DFT results

Within r²SCAN+rVV10, ZnIn2SnAs4 (I-42m, tetragonal) (remark: may be too low, without LO-TO splitting) is found to have a highest phonon frequency ω_max of 236 cm^-1.
Within r²SCAN, apatite-type strontium chlorovanadate is found to have a highest phonon frequency ω_max of 913 cm^-1, a highest LO phonon frequency at Γ of 913 cm^-1, a ⟨ωph⟩ of 336 cm^-1, a Debye temperature from the mean phonon frequency of 644 K, a maximum phonon gap width Δω_max of 357 cm^-1 and a zero-point energy correction of 62.5 meV/atom.
Within r²SCAN+rVV10, ordered CuIn0.5Al0.5Te2 (I-42m, tetragonal) is found to have a highest phonon frequency ω_max of 339 cm^-1, a highest LO phonon frequency at Γ of 339 cm^-1, a ⟨ωph⟩ of 139 cm^-1, a Debye temperature from the mean phonon frequency of 266 K, a maximum phonon gap width Δω_max of 106 cm^-1 and a zero-point energy correction of 25.8 meV/atom.
columbite-type zinc metavanadate was studied in r²SCAN, where its highest phonon frequency ω_max equals 932 cm^-1, its ⟨ωph⟩ equals 400 cm^-1, its Debye temperature from the mean phonon frequency equals 768 K, its maximum phonon gap width Δω_max equals 0 cm^-1, its zero-point energy correction equals 74.5 meV/atom and its specific isochoric heat capacity cv at T = 298 K equals 0.620 J/g·K.
Ag3(CO3)2 (P-1) was studied in r²SCAN+rVV10 (remark: may be too low, without LO-TO splitting), where its highest phonon frequency ω_max equals 1505 cm^-1.
CaYAuTe3 (P2_1/m, monoclinic) was studied in r²SCAN+rVV10, where its highest phonon frequency ω_max equals 202 cm^-1, its highest LO phonon frequency at Γ equals 201 cm^-1, its ⟨ωph⟩ equals 105 cm^-1, its Debye temperature from the mean phonon frequency equals 201 K, its maximum phonon gap width Δω_max equals 0 cm^-1 and its zero-point energy correction equals 19.5 meV/atom.
BaGaAlS4 (P4/nbm, tetragonal) was studied in r²SCAN+rVV10, where its highest phonon frequency ω_max equals 501 cm^-1, its highest LO phonon frequency at Γ equals 501 cm^-1, its ⟨ωph⟩ equals 227 cm^-1, its Debye temperature from the mean phonon frequency equals 436 K, its maximum phonon gap width Δω_max equals 49 cm^-1 and its zero-point energy correction equals 42.3 meV/atom.
Within r²SCAN+U+rVV10, RbVBr3 (P6_3/mmc, hexagonal) is found to have a highest phonon frequency ω_max of 261 cm^-1 and a highest LO phonon frequency at Γ of 258 cm^-1.
tetraindium tritelluride (Pnnm, orthorhombic) was studied in r²SCAN+rVV10, where its highest phonon frequency ω_max equals 205 cm^-1, its ⟨ωph⟩ equals 91 cm^-1, its Debye temperature from the mean phonon frequency equals 175 K, its maximum phonon gap width Δω_max equals 32 cm^-1, its zero-point energy correction equals 17.0 meV/atom and its specific isochoric heat capacity cv at T = 298 K equals 0.203 J/g·K.
Tl2SbF5 (Cmcm) was studied in r²SCAN+rVV10, where its highest phonon frequency ω_max equals 540 cm^-1, its highest LO phonon frequency at Γ equals 540 cm^-1, its ⟨ωph⟩ equals 174 cm^-1, its Debye temperature from the mean phonon frequency equals 333 K, its maximum phonon gap width Δω_max equals 66 cm^-1 and its zero-point energy correction equals 32.3 meV/atom.
Within r²SCAN, bismuth orthoniobate (C2/c, monoclinic) is found to have a highest phonon frequency ω_max of 791 cm^-1, a highest LO phonon frequency at Γ of 789 cm^-1, a ⟨ωph⟩ of 321 cm^-1, a Debye temperature from the mean phonon frequency of 617 K, a maximum phonon gap width Δω_max of 27 cm^-1 and a zero-point energy correction of 59.8 meV/atom.
Within r²SCAN, HoHO (F-43m) is found to have a highest phonon frequency ω_max of 1231 cm^-1, a highest LO phonon frequency at Γ of 1231 cm^-1, a ⟨ωph⟩ of 555 cm^-1, a Debye temperature from the mean phonon frequency of 1065 K, a maximum phonon gap width Δω_max of 559 cm^-1 and a zero-point energy correction of 103.3 meV/atom.
ordered Ba0.8Sr0.2O (I4/m, tetragonal) was studied in r²SCAN, where its highest phonon frequency ω_max equals 421 cm^-1, its highest LO phonon frequency at Γ equals 421 cm^-1, its ⟨ωph⟩ equals 170 cm^-1, its Debye temperature from the mean phonon frequency equals 326 K, its maximum phonon gap width Δω_max equals 0 cm^-1 and its zero-point energy correction equals 31.6 meV/atom.
Tm6ReO12 (R-3) was studied in r²SCAN, where its highest phonon frequency ω_max equals 783 cm^-1, its ⟨ωph⟩ equals 327 cm^-1, its Debye temperature from the mean phonon frequency equals 628 K, its maximum phonon gap width Δω_max equals 63 cm^-1, its zero-point energy correction equals 60.8 meV/atom and its specific isochoric heat capacity cv at T = 298 K equals 0.269 J/g·K.
Within r²SCAN, MgZnF4 (Pnc2) is found to have a highest phonon frequency ω_max of 580 cm^-1, a highest LO phonon frequency at Γ of 580 cm^-1, a ⟨ωph⟩ of 292 cm^-1, a Debye temperature from the mean phonon frequency of 560 K, a maximum phonon gap width Δω_max of 0 cm^-1 and a zero-point energy correction of 54.3 meV/atom.
Na3Gd(BO3)2 (P2_1/c, monoclinic) was studied in r²SCAN, where its highest phonon frequency ω_max equals 1398 cm^-1, its highest LO phonon frequency at Γ equals 1398 cm^-1, its ⟨ωph⟩ equals 439 cm^-1, its Debye temperature from the mean phonon frequency equals 843 K, its maximum phonon gap width Δω_max equals 247 cm^-1 and its zero-point energy correction equals 81.7 meV/atom.
K4HgP2 (R-3m, rhombohedral) was studied in r²SCAN+rVV10, where its highest phonon frequency ω_max equals 365 cm^-1, its highest LO phonon frequency at Γ equals 365 cm^-1, its ⟨ωph⟩ equals 125 cm^-1, its Debye temperature from the mean phonon frequency equals 240 K, its maximum phonon gap width Δω_max equals 124 cm^-1 and its zero-point energy correction equals 23.3 meV/atom.
Within r²SCAN, ordered Sr0.5Ca1.5Ge (Pmc2_1, orthorhombic) is found to have a highest phonon frequency ω_max of 228 cm^-1, a highest LO phonon frequency at Γ of 225 cm^-1, a ⟨ωph⟩ of 135 cm^-1, a Debye temperature from the mean phonon frequency of 258 K, a maximum phonon gap width Δω_max of 0 cm^-1 and a zero-point energy correction of 25.0 meV/atom.
BaAg2SnF8 (P2/m, monoclinic) was studied in r²SCAN, where its highest phonon frequency ω_max equals 581 cm^-1, its highest LO phonon frequency at Γ equals 580 cm^-1, its ⟨ωph⟩ equals 217 cm^-1, its Debye temperature from the mean phonon frequency equals 417 K, its maximum phonon gap width Δω_max equals 104 cm^-1 and its zero-point energy correction equals 40.4 meV/atom.
BiGaTe (Pm, monoclinic) was studied in r²SCAN+rVV10, where its highest phonon frequency ω_max equals 234 cm^-1, its highest LO phonon frequency at Γ equals 234 cm^-1, its ⟨ωph⟩ equals 113 cm^-1, its Debye temperature from the mean phonon frequency equals 216 K, its maximum phonon gap width Δω_max equals 30 cm^-1 and its zero-point energy correction equals 21.0 meV/atom.
Within r²SCAN, yttrium dicarbide (C2/m, monoclinic) is found to have a highest phonon frequency ω_max of 1774 cm^-1, a ⟨ωph⟩ of 468 cm^-1, a Debye temperature from the mean phonon frequency of 898 K, a maximum phonon gap width Δω_max of 446 cm^-1, a zero-point energy correction of 87.0 meV/atom and a specific isochoric heat capacity cv at T = 298 K of 0.468 J/g·K.
Within r²SCAN, skutterudite SrRu4Sb12 is found to have a highest phonon frequency ω_max of 221 cm^-1, a ⟨ωph⟩ of 137 cm^-1, a Debye temperature from the mean phonon frequency of 263 K, a maximum phonon gap width Δω_max of 0 cm^-1, a zero-point energy correction of 25.5 meV/atom and a specific isochoric heat capacity cv at T = 298 K of 0.208 J/g·K.
Sr2BiZrO6 (P2_1/c, monoclinic) was studied in r²SCAN (remark: has imaginary modes; may be too low, without LO-TO splitting), where its highest phonon frequency ω_max equals 681 cm^-1.
Within r²SCAN, Bi7O5F11 (C2) is found to have a highest phonon frequency ω_max of 617 cm^-1, a highest LO phonon frequency at Γ of 617 cm^-1, a ⟨ωph⟩ of 227 cm^-1, a Debye temperature from the mean phonon frequency of 435 K, a maximum phonon gap width Δω_max of 24 cm^-1 and a zero-point energy correction of 42.2 meV/atom.
TiPt8 (I4/mmm, tetragonal) was studied in r²SCAN, where its highest phonon frequency ω_max equals 234 cm^-1, its ⟨ωph⟩ equals 133 cm^-1, its Debye temperature from the mean phonon frequency equals 255 K, its maximum phonon gap width Δω_max equals 0 cm^-1, its zero-point energy correction equals 24.7 meV/atom and its specific isochoric heat capacity cv at T = 298 K equals 0.134 J/g·K.
Sr2Ni(SeO3)3 (P-1, triclinic) was studied in r²SCAN+U, where its highest phonon frequency ω_max equals 851 cm^-1, its highest LO phonon frequency at Γ equals 849 cm^-1, its ⟨ωph⟩ equals 334 cm^-1, its Debye temperature from the mean phonon frequency equals 641 K, its maximum phonon gap width Δω_max equals 190 cm^-1 and its zero-point energy correction equals 62.1 meV/atom.
Ba2P2TeO9 (P-1, triclinic) was studied in r²SCAN, where its highest phonon frequency ω_max equals 1178 cm^-1, its highest LO phonon frequency at Γ equals 1172 cm^-1, its ⟨ωph⟩ equals 420 cm^-1, its Debye temperature from the mean phonon frequency equals 807 K, its maximum phonon gap width Δω_max equals 146 cm^-1 and its zero-point energy correction equals 78.2 meV/atom.
ordered Cd0.5Zn0.5Te0.5Se0.5 (R3m, rhombohedral) was studied in r²SCAN+rVV10, where its highest phonon frequency ω_max equals 230 cm^-1, its highest LO phonon frequency at Γ equals 230 cm^-1, its ⟨ωph⟩ equals 127 cm^-1, its Debye temperature from the mean phonon frequency equals 243 K, its maximum phonon gap width Δω_max equals 0 cm^-1 and its zero-point energy correction equals 23.6 meV/atom.
Tl2Nb6VCl18 (R-3, rhombohedral) was studied in r²SCAN+U, where its highest phonon frequency ω_max equals 368 cm^-1, its ⟨ωph⟩ equals 189 cm^-1, its Debye temperature from the mean phonon frequency equals 362 K, its maximum phonon gap width Δω_max equals 24 cm^-1, its zero-point energy correction equals 35.1 meV/atom and its specific isochoric heat capacity cv at T = 298 K equals 0.375 J/g·K.
Ca2NbO3N (Cmc21) was studied in r²SCAN, where its highest phonon frequency ω_max equals 973 cm^-1, its highest LO phonon frequency at Γ equals 973 cm^-1, its ⟨ωph⟩ equals 348 cm^-1, its Debye temperature from the mean phonon frequency equals 667 K, its maximum phonon gap width Δω_max equals 31 cm^-1 and its zero-point energy correction equals 64.6 meV/atom.
Within r²SCAN, dilithium peroxide (P-62m, hexagonal) is found to have a highest phonon frequency ω_max of 895 cm^-1, a ⟨ωph⟩ of 400 cm^-1, a Debye temperature from the mean phonon frequency of 767 K, a maximum phonon gap width Δω_max of 174 cm^-1, a zero-point energy correction of 74.4 meV/atom and a specific isochoric heat capacity cv at T = 298 K of 1.60 J/g·K.
Within r²SCAN, eta-carbide Mo4Co2C is found to have a highest phonon frequency ω_max of 665 cm^-1, a ⟨ωph⟩ of 249 cm^-1, a Debye temperature from the mean phonon frequency of 477 K, a maximum phonon gap width Δω_max of 286 cm^-1, a zero-point energy correction of 46.2 meV/atom and a specific isochoric heat capacity cv at T = 298 K of 0.295 J/g·K.